Calculated properties

r2SCAN+rVV10 with HSE06 band edges predicts that Fm-3m SrTe(100) on F-43m CdTe(100) has a valence offset (film less substrate) of -0.420 eV and a conduction offset (film less substrate) of 0.486 eV.
r2SCAN+rVV10 with HSE06 band edges gives a film of monoclinic InTaO<sub>4</sub>(010) on orthorhombic KO(111) a valence offset (film less substrate) of -3.14 eV and a conduction offset (film less substrate) of -2.02 eV.
r2SCAN+rVV10 with HSE06 band edges predicts that a film of cubic Si(110) on trirutile Bi<sub>2</sub>MgO<sub>6</sub>(110) has a valence offset (film less substrate) of 1.36 eV and a conduction offset (film less substrate) of 1.40 eV.
r2SCAN+rVV10 with HSE06 band edges gives F-43m CuI(110) on Pnma ScAlO3(100), fit 2 a valence offset (film less substrate) of 3.14 eV and a conduction offset (film less substrate) of -0.836 eV.
r2SCAN+rVV10 with HSE06 band edges predicts that P4/nmm NdOBr(001) on Amm2 BaTiO3(100) (remark: 4f levels left out) has a valence offset (film less substrate) of -1.04 eV and a conduction offset (film less substrate) of 0.938 eV.
r2SCAN+rVV10 with HSE06 band edges predicts that a film of α-Mg<sub>3</sub>Sb<sub>2</sub>(0001) on cubic MnSe(100) has a valence offset (film less substrate) of 1.23 eV and a conduction offset (film less substrate) of -0.453 eV.
r2SCAN+rVV10 with HSE06 band edges predicts that P21/m Y2S3(10-1) on F-43m CdTe(110) has a valence offset (film less substrate) of -0.321 eV and a conduction offset (film less substrate) of 0.730 eV.
r2SCAN+rVV10 with HSE06 band edges gives P3121 AlPO4(0001) on R-3c Al2O3(0001) a valence offset (film less substrate) of -0.932 eV and a conduction offset (film less substrate) of -1.29 eV.
r2SCAN+rVV10 with HSE06 band edges predicts that a film of monoclinic Ta<sub>2</sub>O<sub>5</sub>(100) on rhombohedral RbErS<sub>2</sub>(10-14) (remark: 4f levels left out) has a valence offset (film less substrate) of -2.69 eV and a conduction offset (film less substrate) of -1.17 eV.
r2SCAN+rVV10 with HSE06 band edges gives a film of cubic K<sub>2</sub>Pt(110) on monoclinic As<sub>2</sub>Se<sub>3</sub>(010) a valence offset (film less substrate) of 0.0750 eV and a conduction offset (film less substrate) of -0.0649 eV.
r2SCAN+rVV10 with HSE06 band edges gives a film of cubic TiCoSb(110) on tetragonal SnO<sub>2</sub>(100) a valence offset (film less substrate) of 2.53 eV and a conduction offset (film less substrate) of 1.08 eV.
r2SCAN+rVV10 with HSE06 band edges gives a film of cubic BaF<sub>2</sub>(111) on cubic InP(111)A, fit 3 a valence offset (film less substrate) of -5.49 eV and a conduction offset (film less substrate) of 1.96 eV.
r2SCAN+rVV10 with HSE06 band edges gives P63/mmc AgAlO2(11-20) on P42/mnm SnO2(100) a valence offset (film less substrate) of 1.56 eV and a conduction offset (film less substrate) of 1.59 eV.
r2SCAN+rVV10 with HSE06 band edges predicts that a film of rhombohedral MnTiO<sub>3</sub>(0001) on rhombohedral ZnTiO<sub>3</sub>(0001) has a valence offset (film less substrate) of 1.65 eV and a conduction offset (film less substrate) of 0.242 eV.
r2SCAN+rVV10 with HSE06 band edges predicts that a film of tetragonal HgCdTe<sub>2</sub>(100) [zincblende (110)] on fluorite CaF<sub>2</sub>(110) has a valence offset (film less substrate) of 4.97 eV and a conduction offset (film less substrate) of -4.09 eV.
r2SCAN+rVV10 with HSE06 band edges gives I4/mcm SrS2(001) on Pm-3m BaSnO3(110), fit 4 a valence offset (film less substrate) of 2.87 eV and a conduction offset (film less substrate) of 2.66 eV.
r2SCAN+rVV10 with HSE06 band edges predicts that a film of ferroelectric orthorhombic HfO<sub>2</sub>(100) on tetragonal ZrO<sub>2</sub>(001) has a valence offset (film less substrate) of 0.246 eV and a conduction offset (film less substrate) of 0.594 eV.
r2SCAN+rVV10 with HSE06 band edges gives a film of orthorhombic Si<sub>2</sub>N<sub>2</sub>O(110) on rhombohedral Ba<sub>2</sub>PCl(0001), fit 2 a valence offset (film less substrate) of -2.73 eV and a conduction offset (film less substrate) of 2.10 eV.
r2SCAN+rVV10 with HSE06 band edges predicts that a film of PbFCl-type BaHBr(001) on tetragonal SnO<sub>2</sub>(100) has a valence offset (film less substrate) of 2.35 eV and a conduction offset (film less substrate) of 3.58 eV.
r2SCAN+rVV10 with HSE06 band edges predicts that a film of cubic TbNiSb(100) on cubic BaSnO<sub>3</sub>(100) (remark: 4f levels left out) has a valence offset (film less substrate) of 3.39 eV and a conduction offset (film less substrate) of 1.25 eV.
r2SCAN+rVV10 with HSE06 band edges predicts that a film of tetragonal CaO<sub>2</sub>(001) on tetragonal Ba<sub>2</sub>OTe(001) has a valence offset (film less substrate) of -2.14 eV and a conduction offset (film less substrate) of 0.555 eV.
r2SCAN+rVV10 with HSE06 band edges predicts that a film of hexagonal LaSeF(10-14) on cubic BaSnO<sub>3</sub>(100), fit 2 has a valence offset (film less substrate) of 2.26 eV and a conduction offset (film less substrate) of 2.13 eV.
r2SCAN+rVV10 with HSE06 band edges predicts that Pnma BaCu2S2(100) on Cmc21 Bi2SiO5(110) has a valence offset (film less substrate) of 2.31 eV and a conduction offset (film less substrate) of 0.604 eV.
r2SCAN+rVV10 with HSE06 band edges predicts that R-3m YOF(0001) on Cmce P(010) has a valence offset (film less substrate) of -2.92 eV and a conduction offset (film less substrate) of 3.35 eV.